Calculated properties

## InP (space group F-43m, No. 216), bismuth on the phosphorus sublattice at the In-core 90° Shockley partial dislocation, Burgers vector 1/6⟨112⟩, line along ⟨110⟩, glide plane (111), core structure: glide set, with the double-period reconstruction, one defect per 16.7 Å of line
r²SCAN results
remark: this method missed its lab check in Si; the core shifts or is rebuilt, so it depends on the defects' spacing
defect–dislocation binding energy for q = 0, positive for attraction: 0.70 eV